Q: What does rev-vdW-DF2 give for the reaction HI* → H* + I* on Ir(111) precovered with 2.5 Me-amd per nm² (1.61 nm² cell, Me-amd: N,N'-dimethylacetamidinate) (remark: this method missed its lab check on clean surfaces' barriers; the saddle is mainly another motion than the bond's breaking)?
A: The activation barrier from the adsorbed reactant is 0.25 eV and the reverse activation barrier from the separately adsorbed products is 1.97 eV.

Q: What does r2SCAN with half a core hole give for an O atom (neighbours Ga at 1.83 Å (which has 4 O), In at 2.08 Å (5 O), In at 2.22 Å (6 O)) in In-Ga-O in the amorphous phase (In:Ga at. ratio 1:1) (defect-free, quenched sample 5, 1 eV broadening, energy scale calibrated to ZnO's measured peak) (remark: not checked against measurements; a learned potential made the glass)?
A: The peak cross-section of the O K-edge absorption (1st of 5 peaks) is 0.91 Mb, the peak cross-section of the O K-edge absorption (2nd of 5 peaks) is 0.84 Mb, the peak cross-section of the O K-edge absorption (3rd of 5 peaks) is 0.81 Mb, the peak cross-section of the O K-edge absorption (4th of 5 peaks) is 0.86 Mb and the peak cross-section of the O K-edge absorption (5th of 5 peaks) is 0.65 Mb.

Task: estimate the DFT (r2SCAN) result for Ti on Hf's site in Hf (P63/mmc).
Answer: magnetic moment of Ti 0 μB, relaxation volume -4.8 Å³ and shortest Ti-Hf distance 3.09 Å

Task: estimate the optB88-vdW//rev-vdW-DF2 result for the reaction H2O* → OH* + H* on Ru(10-15) precovered with 5.9 C2H5 per nm² (1.35 nm² cell) (remark: not checked against measurements; the layer rearranges into a lower form than its reference; the layer has a lower arrangement that the search missed; the search may have missed a lower arrangement of the layer).
Answer: reaction energy (each species adsorbed separately) -0.66 eV

Q: What does hybrid DFT (HSE06) give for S on O's site next to S on O's site in monoclinic HfO2 (P21/c) (charge -1, spin 1/2, on the O site with 3 Hf at a mean 2.08 Å and the O site with 3 Hf at a mean 2.08 Å, about C1 symmetry, nucleus: S with 4 Hf at 2.40 to 3.09 Å and 1 O at 2.72 Å, part of the defect, 2.41 Å from the atom with the most spin) (remark: the isotropic part lacks core polarization)?
A: The isotropic ³³S hyperfine coupling a is 2.20 MHz and the axial ³³S hyperfine coupling b (A∥ = a + 2b) is -0.28 MHz.

Q: What does r2SCAN+rVV10 give for the (10$\bar{1}$0) surface of GaN, capped with one NH$_{2}$ per top-layer Ga and one H per top-layer N, in which 2.0 NH$_{2}$ per nm² have been replaced by Br (0.99 nm² cell)?
A: The highest occupied level of the slab's upper half (relative to vacuum) is -6.05 eV and the lowest unoccupied level of the slab's upper half (relative to vacuum) is -3.32 eV.

Q: What does HSE06 on r2SCAN geometries give for an O atom (bonded to 2 In and 1 Ga; to 2 In, 1 Ga and 1 Zn without the defect; 2.29 Å from the defect) at an O vacancy (charge +2; the missing O was bonded to 1 In and 2 Ga; nearest metals Ga at 2.1 Å, Ga at 2.2 Å, In at 2.8 Å, In at 3.4 Å and In at 3.5 Å) in amorphous In-Ga-Zn oxide (In:Ga:Zn = 3:1:1) (remark: such values missed their lab check; a learned potential made the glass)?
A: The quadrupole coupling C_Q of ¹⁷O is 5.06 MHz.

Task: estimate the optB86b-vdW on r2SCAN geometries result for Os diffusion via vacancies in Ru-Ti compound RuTi (Pm$\bar{3}$m) (on Ti's site, paired with a vacancy of Ti) (remark: not checked against measurements; an upper bound; activation energies built on it missed their lab check).
Answer: migration barrier (in all three dimensions) 2.82 eV and top of the highest hop in which the guest moves (above the lowest guest-vacancy pair) 1.82 eV

Q: What does DFT (PBEsol) give for polar orthorhombic (Pca21) Hf0.5Zr0.5O2 with Sr on 6.25% of the cation sites and Nb on 12.5% of the cation sites (stress-free, one quasi-random Hf13Zr13Nb4Sr2O64 cell, single domain, axis 1 the long one and 3 along the polarization as counted from fluorite) (remark: not checked against measurements)?
A: The piezoelectric constant d33 is -0.6 pm/V, the piezoelectric constant d31 is -4.6 pm/V, the piezoelectric constant d32 is -4.0 pm/V, the piezoelectric constant d15 is -2.1 pm/V, the piezoelectric constant d24 is 14.6 pm/V and the piezoelectric constant d33,f of a clamped film (along c) is -3.23 pm/V.

Task: estimate the LAK on r2SCAN geometries result for an O atom (bonded to 2 In and 2 Zn; 3.97 Å from the defect) at an O vacancy holding one H (charge -1; as H on metal; the missing O was bonded to 2 Ga and 2 Zn; nearest metals Zn at 1.8 Å, Zn at 2.2 Å, Ga at 2.7 Å, Ga at 3.1 Å and Ga at 3.4 Å) in a-InGaZnO (In:Ga:Zn = 1:3:6) (remark: such values missed their lab check; a learned potential made the glass; it may ionize in a larger cell; metals trap two of the electrons, and in HSE06 such forms are almost never as stable as charge +1).
Answer: quadrupole coupling C_Q of ¹⁷O 2.26 MHz

Q: What does DFT (r2SCAN) give for Zn-doped InAlP$_{2}$ (P-4m2, 6.25% of In sites substituted, 6.8×10²⁰ cm⁻³) (ordered alloy, periodic array of neutral dopants, at the undoped r2SCAN lattice) (remark: not checked against measurements)?
A: The mean linear lattice strain if the cell were freed is -0.253 %, the lattice strain along c if the cell were freed is 0.014 %, the lattice strain perpendicular to c if the cell were freed is -0.386 %, the linear lattice strain per dopant density is -3.71 Å³ and the calculated change in the band gap from the dopants' lattice strain alone is -0.027 eV.

Task: estimate the RPBE + harmonic transition-state theory on rescaled r2SCAN geometries and vibrations result for a single F atom inserted into amorphous TaN (mean over cells, no tunneling) (remark: not checked against measurements; a most stable site has a host atom moved to another place, and a lower one may have been missed; an unconverged hop may be higher; leaves out a cell with no converged saddle; for H in metallic glasses such barriers are mostly above the measured ones; a learned potential made the glass; may be off by several orders of magnitude).
Answer: log10 of the diffusivity in m²/s (25 °C) -56.2, log10 of the diffusivity in m²/s (100 °C) -46.3 and log10 of the diffusivity in m²/s (400 °C) -28.7

Q: What does HSE06-D3(BJ)//r2SCAN+rVV10 give for a neutral Ga atom on Si's site in clean Si(001)-(2×1) surface, ε$_{xx}$ = ε$_{yy}$ = +3.0% (2.51 nm² cell) (remark: r2SCAN+rVV10 missed its lab check; a bare dimer is flat rather than buckled in some state; a structure isn't fully relaxed; its electronic state is in doubt; on this stretched face a flat dimer may be lower; the reference has a trapped carrier, so it depends on that one's depth)?
A: The segregation energy from the ninth atomic layer to the top atomic layer (negative if favourable) is -1.37 eV, the segregation energy from the ninth atomic layer to the second atomic layer (negative if favourable) is -0.83 eV, the segregation energy from the ninth atomic layer to the third atomic layer (between the dimer rows) (negative if favourable) is -0.64 eV, the segregation energy from the ninth atomic layer to the fourth atomic layer (between the dimer rows) (negative if favourable) is -0.45 eV and the segregation energy from the ninth atomic layer to the sixth atomic layer (negative if favourable) is -0.18 eV.

Task: estimate the r2SCAN+rVV10 result for the etch step (*O)3SiF + H2O(g) → (*O)2SiF(OH) + *OH (H2O breaking the Si-O back bond) on α-SiO$_{2}$ (cristobalite) (101) functionalized with 4.9 NH$_{2}$ groups per nm² (1.63 nm² cell) (remark: the surface is metastable, as it has a lower form).
Answer: zero-point correction to the activation barrier (from the adsorbed state) -0.10 eV, zero-point correction to the transition-state energy (relative to the separated reactants) 0.00 eV, zero-point correction to the adsorption energy before reaction 0.1 eV and zero-point correction to the reaction energy (from the separated reactants to the product) 0.10 eV

Task: estimate the r2SCAN+rVV10//rev-vdW-DF2 result for HCOO adsorbed on Mo(110) precovered with 2.7 N(CH3)2 per nm² (1.12 nm² cell) (remark: the same calculation in rev-vdW-DF2 missed its lab check on clean surfaces).
Answer: formation energy (against H2O(g), CH4(g) and H2(g)) -0.22 eV and change in adsorption energy from the clean surface (positive if weaker) -0.12 eV

Task: estimate the hybrid DFT (HSE06) result for a N-on-O substitution neighboring a Li-on-Mg substitution in rock-salt MgO (in its lowest form at each charge) (remark: the supercell may bias an open shell's anisotropy; not checked against measurements).
Answer: slope of the formation energy with tensile biaxial strain in the (001) plane (charge +3, Fermi level at the valence band top, minimum over orientations) -236 meV/%, slope of the formation energy with tensile biaxial strain in the (001) plane (charge +3, Fermi level at the valence band top, maximum over orientations) -212 meV/%, slope of the formation energy with tensile strain under uniaxial stress along [110] (charge +3, Fermi level at the valence band top, minimum over orientations) -181 meV/% and slope of the formation energy with tensile strain under uniaxial stress along [110] (charge +3, Fermi level at the valence band top, maximum over orientations) -44 meV/%